Relaxed structures from a DFT study of C on Si's site next to interstitial C in SiC (P63mc)

They can include metastable forms and reference structures, such as a clean host or a free molecule. Learned potentials proposed many of the starting structures, and made any amorphous part.

A periodic cell (C202Si199, charge +2), relaxed in r2SCAN:
401
Lattice="15.3893 0 0 -7.6947 13.3275 0 0 0 20.1545" pbc="T T T"
Si 12.31 0.001 0.003
Si 15.387 0.002 0.001
Si 1.536 2.667 0.001
Si 10.77 2.667 0
Si 13.847 2.667 0.004
Si -3.08 5.333 0
Si -0.001 5.332 0.003
Si 3.077 5.331 0.003
Si 6.155 5.332 0.001
Si 9.232 5.332 -0.001
Si 1.54 7.996 -0.001
Si 4.617 7.997 0.002
Si 7.694 7.997 0.001
Si 3.078 10.662 -0.001
Si 6.155 10.663 0.003
C 0.003 0 1.892
C 12.317 -0.001 1.893
C -1.536 2.664 1.894
C 1.54 2.663 1.892
C 4.62 2.663 1.888
C 7.698 2.663 1.886
C 10.775 2.664 1.89
C -3.075 5.329 1.89
C 0.004 5.327 1.893
C 3.081 5.326 1.895
C 6.158 5.328 1.892
C 9.236 5.33 1.889
C -4.613 7.995 1.886
C -1.534 7.992 1.884
C 1.544 7.992 1.888
C 4.621 7.994 1.893
C 7.698 7.996 1.892
C -6.152 10.661 1.888
C -3.072 10.659 1.882
C 0.008 10.658 1.88
C 3.084 10.66 1.888
C 6.161 10.662 1.895
C -4.614 13.326 1.887
C -1.533 13.324 1.882
C 1.545 13.326 1.884
Si 0.002 1.776 2.522
Si 3.08 1.777 2.512
Si 6.161 1.774 2.51
Si 9.238 1.774 2.514
Si 12.314 1.776 2.52
Si -1.537 4.441 2.52
Si 1.542 4.437 2.524
Si 4.621 4.439 2.519
Si 7.699 4.44 2.516
Si 10.775 4.441 2.517
Si -3.073 7.106 2.514
Si 0.006 7.104 2.516
Si 3.084 7.104 2.52
Si 6.161 7.105 2.521
Si 9.238 7.106 2.516
Si -4.612 9.771 2.51
Si -1.529 9.768 2.504
Si 1.548 9.768 2.512
Si 4.623 9.771 2.52
Si 7.7 9.772 2.519
Si -6.155 12.437 2.512
Si -3.072 12.435 2.503
Si 0.01 12.433 2.504
Si 3.084 12.436 2.516
Si 6.162 12.439 2.524
C 0.006 1.774 4.425
C 3.083 1.774 4.413
C 6.164 1.769 4.41
C 9.241 1.771 4.412
C 12.317 1.774 4.419
C -1.534 4.439 4.419
C 1.546 4.43 4.429
C 4.625 4.433 4.422
C 7.702 4.437 4.414
C 10.778 4.439 4.415
C -3.07 7.105 4.412
C 0.012 7.099 4.414
C 3.09 7.098 4.419
C 6.166 7.102 4.42
C 9.242 7.105 4.414
C -4.606 9.77 4.41
C -1.519 9.763 4.4
C 1.557 9.763 4.409
C 4.632 9.769 4.419
C 7.707 9.771 4.422
C -6.151 12.436 4.413
C -3.067 12.433 4.402
C 0.019 12.427 4.4
C 3.091 12.433 4.414
C 6.17 12.44 4.429
Si 0.014 0.003 5.048
Si -1.536 2.664 5.04
Si 1.543 2.652 5.048
Si 4.625 2.656 5.027
Si 7.704 2.661 5.029
Si 10.778 2.663 5.035
Si -3.073 5.328 5.035
Si 0.006 5.324 5.038
Si 3.086 5.321 5.041
Si 6.166 5.324 5.039
Si 9.24 5.327 5.034
Si -4.608 7.991 5.029
Si -1.526 7.987 5.027
Si 1.552 7.987 5.033
Si 4.628 7.99 5.038
Si 7.706 7.992 5.039
Si -3.054 10.649 5.002
Si 0.021 10.65 5.02
Si -6.143 10.66 5.027
Si 3.093 10.656 5.033
Si 6.168 10.66 5.041
Si -4.611 13.324 5.002
Si -1.516 13.314 5.002
Si 1.554 13.321 5.027
Si 4.626 13.326 5.038
C 4.624 2.642 6.941
C -1.535 2.663 6.935
C 7.702 2.658 6.923
C 10.776 2.663 6.927
C -3.074 5.329 6.927
C 0.009 5.32 6.931
C 3.088 5.313 6.935
C 6.163 5.318 6.934
C 9.239 5.328 6.927
C -4.607 7.994 6.923
C -1.521 7.985 6.919
C 1.557 7.983 6.926
C 4.631 7.988 6.931
C 7.709 7.996 6.934
C -3.036 10.642 6.894
C 0.032 10.644 6.912
C -6.131 10.667 6.941
C 3.099 10.654 6.926
C 6.177 10.662 6.935
C -4.595 13.315 6.9
C -1.5 13.301 6.894
C 1.557 13.318 6.919
C 4.631 13.325 6.931
C 0.027 0.007 6.965
C 1.546 2.639 6.965
Si 4.66 0.844 7.458
Si 7.721 0.882 7.536
Si -3.059 8.866 7.536
Si 0.021 8.869 7.548
Si -4.557 11.535 7.458
Si -1.494 11.525 7.523
Si 1.563 11.541 7.548
Si 1.581 0.865 7.596
Si 10.783 0.887 7.553
Si 13.855 0.892 7.564
Si -0.001 3.549 7.564
Si 3.08 3.54 7.566
Si 6.165 3.539 7.556
Si 9.238 3.552 7.554
Si 12.31 3.555 7.558
Si -1.532 6.211 7.553
Si 1.548 6.208 7.558
Si 4.625 6.21 7.559
Si 7.702 6.215 7.558
Si 10.776 6.217 7.554
Si 3.092 8.877 7.556
Si 6.168 8.882 7.559
Si 9.251 8.885 7.556
Si 4.631 11.548 7.558
Si 7.707 11.556 7.566
C 4.611 0.696 9.393
C 7.708 0.883 9.435
C -3.066 8.876 9.435
C 0.018 8.867 9.447
C -1.477 11.515 9.428
C 1.563 11.544 9.447
C -4.453 11.652 9.393
C 10.77 0.892 9.451
C 13.832 0.905 9.463
C 3.057 3.525 9.466
C 6.124 3.503 9.456
C -0.023 3.561 9.463
C 9.22 3.555 9.452
C 12.296 3.563 9.455
C -1.543 6.22 9.451
C 1.543 6.207 9.456
C 4.617 6.208 9.456
C 7.692 6.221 9.455
C 10.765 6.231 9.452
C 3.089 8.879 9.454
C 6.166 8.89 9.456
C 9.262 8.938 9.456
C 4.63 11.554 9.456
C 7.71 11.583 9.466
C 1.537 0.89 9.648
C -4.117 13.039 9.695
Si 12.294 0 10.085
Si 15.297 0 10.144
Si 4.573 2.614 10.084
Si 1.493 2.745 10.144
Si 7.69 2.657 10.077
Si 10.76 2.67 10.079
Si 13.822 2.682 10.091
Si -0.009 5.346 10.085
Si 3.079 5.329 10.085
Si 6.147 5.315 10.079
Si 9.229 5.334 10.078
Si 12.301 5.34 10.079
Si -4.612 8.005 10.077
Si -1.525 7.989 10.074
Si 1.553 7.986 10.078
Si 4.624 7.992 10.079
Si 7.704 8.012 10.079
Si -2.978 10.62 10.057
Si 0.048 10.634 10.07
Si -6.133 10.726 10.084
Si 3.094 10.655 10.078
Si 6.158 10.662 10.085
Si -1.452 13.263 10.057
Si 1.552 13.319 10.074
C 2.573 0.292 10.485
C 6.134 0.006 11.93
C 2.905 0.1 11.899
C -3.094 10.678 11.93
C 9.216 0.002 11.961
C 12.284 0.007 11.972
C 15.323 0.016 12.006
C 4.585 2.643 11.966
C 1.492 2.715 12.006
C 7.679 2.664 11.962
C 10.755 2.672 11.966
C 13.823 2.681 11.975
C 3.068 5.333 11.971
C 6.148 5.326 11.964
C 9.225 5.336 11.965
C 12.297 5.343 11.966
C -0.02 5.352 11.972
C -4.623 8.011 11.962
C -1.549 8.011 11.961
C 1.537 7.998 11.966
C 4.616 7.997 11.966
C 7.695 8.006 11.964
C -6.152 10.701 11.966
C -0.001 10.663 11.957
C 3.075 10.663 11.966
C 6.149 10.67 11.971
Si -3.112 12.459 12.534
Si -0.047 1.804 12.631
Si 6.144 1.779 12.594
Si 9.22 1.779 12.599
Si 12.286 1.785 12.607
Si 3.018 1.869 12.647
Si 4.607 4.449 12.599
Si 7.689 4.444 12.599
Si 10.761 4.449 12.601
Si -1.558 4.46 12.607
Si 1.513 4.488 12.626
Si -3.086 7.118 12.599
Si -0.01 7.125 12.602
Si 3.076 7.115 12.603
Si 6.152 7.11 12.598
Si 9.229 7.113 12.599
Si -4.625 9.782 12.594
Si -1.541 9.783 12.593
Si 1.539 9.774 12.601
Si 4.61 9.772 12.603
Si 7.685 9.779 12.599
Si -6.265 12.445 12.647
Si -0.009 12.436 12.593
Si 3.058 12.439 12.602
Si 6.103 12.439 12.626
C -3.118 12.462 14.438
C -0.02 1.789 14.511
C 3.055 1.792 14.507
C 6.142 1.782 14.482
C 9.222 1.78 14.49
C 12.297 1.782 14.498
C 4.607 4.445 14.49
C 7.687 4.445 14.49
C 10.763 4.448 14.493
C -1.551 4.453 14.498
C 1.525 4.46 14.509
C -3.087 7.117 14.49
C -0.01 7.12 14.494
C 3.072 7.113 14.494
C 6.151 7.111 14.49
C 9.227 7.114 14.49
C -4.628 9.783 14.482
C -1.553 9.787 14.482
C 1.531 9.778 14.492
C 4.61 9.776 14.494
C 7.688 9.781 14.49
C -0.019 12.445 14.482
C 3.062 12.442 14.494
C 6.134 12.443 14.509
C -6.18 12.451 14.507
Si 3.057 0.012 15.121
Si 6.136 0.007 15.099
Si 9.219 0.005 15.116
Si 12.291 0.006 15.128
Si 15.36 0.013 15.137
Si 1.513 2.685 15.137
Si 4.612 2.675 15.124
Si 7.686 2.67 15.115
Si 10.759 2.672 15.121
Si 13.829 2.678 15.13
Si -0.016 5.346 15.128
Si 3.071 5.341 15.126
Si 6.151 5.335 15.118
Si 9.226 5.336 15.118
Si 12.299 5.34 15.121
Si -1.55 8.006 15.116
Si 1.532 8.002 15.12
Si 4.612 7.999 15.12
Si 7.689 7.999 15.118
Si 10.764 8.002 15.115
Si -3.094 10.675 15.099
Si -0.009 10.667 15.113
Si 3.069 10.665 15.12
Si 6.144 10.663 15.126
Si 9.223 10.662 15.124
C 3.068 0.006 17.001
C 6.141 0.001 16.988
C 9.224 0.002 17.001
C 12.301 0.004 17.011
C 15.378 0.005 17.015
C 1.529 2.673 17.015
C 4.609 2.669 17.005
C 7.686 2.668 17.001
C 10.763 2.669 17.006
C 13.839 2.672 17.013
C -0.009 5.338 17.011
C 3.073 5.335 17.009
C 6.149 5.334 17.004
C 9.226 5.335 17.004
C 12.303 5.337 17.006
C -1.546 8.004 17.001
C 1.535 8 17.006
C 4.613 7.999 17.007
C 7.689 8.001 17.004
C 10.766 8.003 17.001
C -3.086 10.674 16.988
C -0.006 10.666 16.999
C 3.073 10.664 17.006
C 6.15 10.664 17.009
C 9.226 10.667 17.005
Si 1.529 0.894 17.641
Si 4.61 0.892 17.633
Si 7.686 0.89 17.628
Si 10.763 0.893 17.639
Si 13.838 0.895 17.645
Si -0.011 3.562 17.645
Si 3.072 3.56 17.641
Si 6.151 3.558 17.637
Si 9.226 3.558 17.636
Si 12.301 3.56 17.641
Si -1.547 6.226 17.639
Si 1.534 6.224 17.64
Si 4.613 6.223 17.64
Si 7.689 6.223 17.637
Si 10.766 6.224 17.636
Si -3.084 8.892 17.628
Si -0.004 8.888 17.634
Si 3.074 8.887 17.638
Si 6.151 8.887 17.64
Si 9.228 8.887 17.637
Si -4.623 11.555 17.633
Si -1.545 11.554 17.627
Si 1.534 11.553 17.634
Si 4.61 11.553 17.64
Si 7.687 11.553 17.641
C 1.537 0.89 19.533
C 4.615 0.889 19.527
C 7.691 0.888 19.524
C 10.77 0.89 19.532
C 13.847 0.891 19.536
C -0.004 3.556 19.536
C 3.076 3.555 19.534
C 6.153 3.555 19.53
C 9.231 3.555 19.53
C 12.308 3.556 19.534
C -1.541 6.221 19.532
C 1.538 6.219 19.534
C 4.615 6.22 19.535
C 7.692 6.221 19.532
C 10.77 6.222 19.53
C -3.079 8.888 19.524
C 0 8.885 19.527
C 3.078 8.885 19.532
C 6.155 8.886 19.535
C 9.232 8.887 19.53
C -4.618 11.552 19.527
C -1.54 11.551 19.522
C 1.539 11.551 19.527
C 4.617 11.552 19.534
C 7.693 11.552 19.534
Si 6.156 -0.001 20.146
Si 9.233 0 20.149
Si -1.539 7.997 20.149
Si -3.077 10.662 20.146
Si 0.001 10.661 20.146
Si 3.077 0.001 20.151
Si 4.616 2.666 20.152
Si 7.693 2.665 20.15
Si -4.617 7.998 20.15
Si -6.157 10.663 20.152

A periodic cell (C202Si199, charge +1, net moment 1 μB), relaxed in r2SCAN:
401
Lattice="15.3893 0 0 -7.6947 13.3275 0 0 0 20.1545" pbc="T T T"
Si 6.157 0.002 0.003
Si 9.235 0.001 0.004
Si 1.539 2.666 -0.001
Si 4.619 2.667 0.003
Si 7.697 2.667 0.006
Si 10.774 2.667 0.001
Si -3.077 5.332 -0.002
Si 0 5.332 0
Si 3.079 5.332 0.003
Si 6.156 5.333 0.004
Si 9.235 5.333 0.001
Si -1.539 7.997 0
Si 1.538 7.997 0.002
Si 4.616 7.997 -0.001
Si -3.078 10.663 -0.001
Si 0 10.663 0.003
Si 3.077 10.662 -0.001
C 6.152 0 1.893
C 9.227 -0.001 1.894
C 1.535 2.663 1.888
C 4.615 2.663 1.893
C 7.691 2.664 1.896
C 10.768 2.664 1.89
C 13.846 2.663 1.885
C -0.004 5.329 1.889
C 3.075 5.327 1.894
C 6.151 5.327 1.894
C 9.23 5.329 1.89
C 12.308 5.33 1.888
C -1.543 7.995 1.889
C 1.534 7.994 1.892
C 4.611 7.993 1.888
C 7.689 7.993 1.884
C 10.768 7.995 1.885
C -3.082 10.661 1.888
C -0.005 10.663 1.894
C 3.071 10.66 1.888
C 6.148 10.658 1.88
C 9.227 10.659 1.882
C -4.62 13.326 1.887
C 4.61 13.326 1.884
C 7.688 13.325 1.882
Si -0.006 1.774 2.512
Si 3.074 1.776 2.517
Si 6.151 1.775 2.526
Si 9.23 1.776 2.522
Si 12.306 1.774 2.516
Si -1.544 4.44 2.517
Si 1.534 4.44 2.518
Si 4.612 4.437 2.526
Si 7.691 4.441 2.522
Si 10.769 4.441 2.519
Si -3.083 7.106 2.517
Si -0.006 7.105 2.52
Si 3.072 7.104 2.521
Si 6.149 7.104 2.518
Si 9.228 7.106 2.516
Si -4.623 9.771 2.512
Si -1.544 9.771 2.518
Si 1.532 9.771 2.521
Si 4.608 9.769 2.514
Si 7.685 9.769 2.507
Si -6.162 12.436 2.509
Si -3.081 12.438 2.517
Si -0.008 12.439 2.526
Si 3.071 12.436 2.518
Si 6.146 12.434 2.507
C -0.009 1.771 4.408
C 3.071 1.773 4.414
C 6.148 1.773 4.427
C 9.226 1.774 4.42
C 12.303 1.772 4.412
C -1.547 4.438 4.414
C 1.53 4.437 4.415
C 4.608 4.428 4.43
C 7.688 4.438 4.42
C 10.766 4.439 4.415
C -3.087 7.105 4.414
C -0.011 7.103 4.418
C 3.066 7.099 4.418
C 6.143 7.099 4.414
C 9.224 7.104 4.412
C -4.628 9.77 4.408
C -1.548 9.769 4.415
C 1.525 9.769 4.418
C 4.6 9.765 4.41
C 7.675 9.764 4.4
C -6.167 12.433 4.404
C -3.085 12.436 4.414
C -0.017 12.44 4.43
C 3.063 12.434 4.414
C 6.137 12.428 4.4
Si 1.529 2.661 5.027
Si 7.689 2.663 5.043
Si 10.766 2.662 5.037
Si 13.841 2.66 5.031
Si -0.01 5.325 5.038
Si 3.068 5.322 5.042
Si 6.147 5.323 5.041
Si 9.227 5.328 5.037
Si 12.304 5.327 5.035
Si -1.55 7.992 5.038
Si 1.527 7.99 5.039
Si 4.604 7.988 5.035
Si 7.681 7.988 5.03
Si 10.763 7.992 5.031
Si -3.087 10.657 5.027
Si -0.014 10.659 5.042
Si 3.064 10.656 5.035
Si 6.137 10.652 5.024
Si 9.211 10.65 5.011
Si -4.625 13.323 5.019
Si 1.527 13.325 5.041
Si 4.602 13.321 5.03
Si 7.673 13.315 5.011
Si 6.137 0.002 5.055
Si 4.608 2.649 5.055
C 1.529 2.654 6.921
C 7.687 2.662 6.937
C 10.766 2.662 6.928
C 13.841 2.658 6.922
C -0.01 5.321 6.932
C 3.067 5.315 6.935
C 6.144 5.318 6.933
C 9.227 5.328 6.928
C 12.304 5.328 6.926
C -1.553 7.994 6.932
C 1.524 7.989 6.931
C 4.6 7.984 6.926
C 7.676 7.984 6.92
C 10.761 7.993 6.922
C 6.128 10.647 6.914
C 9.196 10.641 6.894
C -3.093 10.66 6.921
C -0.02 10.661 6.935
C 3.058 10.654 6.926
C -4.643 13.313 6.912
C 1.521 13.325 6.933
C 4.596 13.318 6.92
C 7.658 13.307 6.894
C 6.123 0.006 6.97
C 4.605 2.635 6.97
Si 1.498 0.864 7.484
Si 13.826 0.879 7.541
Si 9.213 8.869 7.541
Si -4.66 11.528 7.484
Si 7.66 11.531 7.533
Si 4.56 0.856 7.62
Si 7.683 0.889 7.568
Si 10.759 0.885 7.555
Si -0.008 3.539 7.553
Si 3.07 3.539 7.566
Si 6.149 3.545 7.568
Si 9.231 3.553 7.559
Si 12.306 3.551 7.555
Si -1.548 6.215 7.557
Si 1.529 6.21 7.559
Si 4.606 6.209 7.559
Si 7.685 6.211 7.555
Si 10.767 6.217 7.555
Si -3.095 8.887 7.553
Si -0.014 8.882 7.559
Si 3.063 8.877 7.557
Si 6.137 8.872 7.551
Si 1.523 11.547 7.559
Si 4.595 11.542 7.551
Si -1.556 11.552 7.566
C 1.499 0.738 9.37
C 13.821 0.88 9.438
C 6.137 8.869 9.448
C 9.211 8.864 9.438
C 4.593 11.543 9.448
C 7.642 11.521 9.432
C -4.768 11.593 9.37
C 7.702 0.902 9.466
C 10.766 0.89 9.453
C 0.025 3.506 9.453
C 3.091 3.523 9.467
C 6.17 3.555 9.466
C 9.243 3.56 9.456
C 12.319 3.554 9.452
C -1.539 6.22 9.454
C 1.536 6.208 9.455
C 4.61 6.207 9.457
C 7.692 6.214 9.453
C 10.776 6.227 9.452
C -3.108 8.932 9.453
C -0.012 8.889 9.455
C 3.065 8.878 9.454
C -1.559 11.578 9.467
C 1.524 11.552 9.457
C 4.594 0.876 9.664
C -5.185 13 9.749
Si 9.243 -0.001 10.084
Si 1.571 2.593 10.073
Si 4.651 2.729 10.145
Si 7.715 2.678 10.091
Si 10.781 2.668 10.078
Si 13.852 2.652 10.073
Si -3.077 5.332 10.076
Si 0.005 5.311 10.075
Si 3.074 5.323 10.083
Si 6.159 5.34 10.084
Si 9.239 5.338 10.078
Si -1.554 8.012 10.075
Si 1.529 7.991 10.078
Si 4.603 7.987 10.077
Si 7.679 7.987 10.073
Si 10.761 8.005 10.073
Si 6.121 10.643 10.068
Si 9.164 10.625 10.055
Si -3.125 10.727 10.073
Si -0.01 10.664 10.083
Si 3.062 10.656 10.077
Si -1.467 13.326 10.145
Si 4.6 13.32 10.072
Si 7.627 13.287 10.055
C 3.538 0.267 10.494
C 0.022 0.007 11.937
C 3.265 0.109 11.931
C -6.14 10.679 11.937
C 6.225 0.014 12.009
C 9.261 0.006 11.973
C 12.329 0.001 11.962
C 1.572 2.644 11.965
C -1.524 2.664 11.961
C 4.663 2.72 12.009
C 7.72 2.681 11.977
C 10.789 2.671 11.967
C -3.07 5.336 11.965
C 0.007 5.325 11.963
C 3.086 5.333 11.971
C 9.246 5.343 11.967
C 6.174 5.353 11.973
C -4.611 8.011 11.961
C -1.541 8.006 11.963
C 1.539 7.997 11.966
C 4.618 7.999 11.967
C 7.703 8.012 11.962
C -3.081 10.703 11.965
C 0.006 10.669 11.971
C 3.08 10.663 11.967
C 6.157 10.663 11.958
Si -6.105 12.469 12.515
Si 0.015 1.777 12.591
Si 6.198 1.802 12.629
Si 9.257 1.784 12.606
Si 12.326 1.778 12.596
Si -1.533 4.443 12.596
Si 1.548 4.443 12.595
Si 10.783 4.449 12.599
Si 4.641 4.487 12.624
Si 7.712 4.46 12.606
Si -3.076 7.114 12.596
Si 0.002 7.11 12.594
Si 3.079 7.114 12.6
Si 6.166 7.127 12.601
Si 9.241 7.121 12.596
Si -4.61 9.787 12.591
Si -1.534 9.782 12.595
Si 1.544 9.773 12.6
Si 4.619 9.775 12.598
Si 7.702 9.79 12.59
Si 0.051 12.439 12.624
Si 3.099 12.439 12.601
Si 6.173 12.438 12.59
Si 3.141 1.865 12.651
Si -2.97 12.451 12.651
C -6.115 12.463 14.437
C 0.014 1.784 14.484
C 3.099 1.795 14.514
C 6.174 1.788 14.512
C 9.247 1.782 14.499
C 12.323 1.78 14.49
C -1.532 4.445 14.49
C 1.548 4.446 14.49
C 10.781 4.448 14.493
C 4.63 4.461 14.51
C 7.705 4.453 14.499
C -3.072 7.114 14.49
C 0.004 7.111 14.489
C 3.083 7.114 14.494
C 6.165 7.121 14.494
C 9.242 7.117 14.49
C -4.605 9.783 14.484
C -1.532 9.781 14.49
C 1.546 9.776 14.494
C 4.625 9.779 14.491
C 7.709 9.788 14.483
C -3.052 12.449 14.514
C 0.022 12.442 14.51
C 3.093 12.442 14.494
C 6.175 12.445 14.483
Si 0.023 0.006 15.095
Si 3.097 0.012 15.12
Si 6.184 0.011 15.137
Si 9.254 0.006 15.127
Si 12.327 0.004 15.114
Si -1.53 2.669 15.114
Si 1.544 2.676 15.124
Si 4.64 2.685 15.137
Si 7.714 2.678 15.129
Si 10.785 2.671 15.119
Si -3.071 5.336 15.116
Si 0.005 5.335 15.115
Si 3.084 5.341 15.124
Si 6.17 5.347 15.127
Si 9.244 5.34 15.119
Si -4.609 8.004 15.114
Si -1.534 8 15.115
Si 1.543 8 15.118
Si 4.623 8.003 15.118
Si 7.705 8.009 15.114
Si -6.139 10.68 15.095
Si -3.067 10.662 15.124
Si 0.011 10.663 15.124
Si 3.086 10.665 15.118
Si 6.166 10.669 15.111
C 0.014 0.002 16.988
C 3.088 0.006 17.003
C 6.167 0.006 17.017
C 9.244 0.004 17.012
C 12.321 0.003 17.002
C -1.531 2.668 17.001
C 1.546 2.67 17.007
C 4.627 2.674 17.017
C 7.705 2.672 17.013
C 10.781 2.67 17.006
C -3.072 5.335 17.004
C 0.005 5.334 17.004
C 3.082 5.336 17.009
C 6.164 5.339 17.012
C 9.241 5.337 17.006
C -4.611 8.003 17.001
C -1.534 8.001 17.004
C 1.542 7.999 17.006
C 4.621 8 17.005
C 7.701 8.004 17.002
C -6.148 10.674 16.988
C -3.071 10.666 17.007
C 0.005 10.664 17.009
C 3.082 10.665 17.005
C 6.162 10.666 16.999
Si 1.545 0.892 17.634
Si 4.626 0.894 17.642
Si 7.706 0.895 17.645
Si 10.782 0.893 17.638
Si 13.86 0.89 17.628
Si 0.004 3.558 17.637
Si 3.083 3.56 17.642
Si 6.166 3.562 17.645
Si 9.243 3.56 17.641
Si 12.318 3.558 17.635
Si -1.534 6.223 17.635
Si 1.542 6.223 17.639
Si 4.621 6.224 17.64
Si 7.702 6.227 17.638
Si 10.778 6.225 17.635
Si -3.073 8.888 17.637
Si 0.004 8.887 17.639
Si 3.081 8.887 17.637
Si 6.16 8.889 17.633
Si 9.239 8.893 17.628
Si -4.611 11.555 17.634
Si -1.532 11.553 17.642
Si 1.545 11.553 17.64
Si 4.622 11.553 17.633
Si 7.701 11.555 17.626
C 1.54 0.889 19.528
C 4.619 0.89 19.534
C 7.697 0.891 19.537
C 10.774 0.89 19.532
C 13.853 0.889 19.524
C 0.001 3.555 19.53
C 3.08 3.555 19.535
C 6.159 3.556 19.537
C 9.236 3.556 19.535
C 12.313 3.555 19.53
C -1.538 6.221 19.53
C 1.54 6.22 19.534
C 4.617 6.22 19.534
C 7.696 6.221 19.532
C 10.774 6.222 19.53
C -3.077 8.886 19.53
C 0 8.886 19.534
C 3.077 8.885 19.532
C 6.155 8.885 19.527
C 9.234 8.888 19.524
C -4.616 11.552 19.528
C -1.538 11.553 19.535
C 1.539 11.552 19.534
C 4.616 11.551 19.527
C 7.695 11.552 19.522
Si 0 0 20.148
Si 12.312 0 20.15
Si 7.694 7.998 20.15
Si -6.157 10.663 20.148
Si 6.154 10.662 20.147
Si 3.078 0.001 20.152
Si -1.538 2.665 20.151
Si -4.617 7.998 20.151
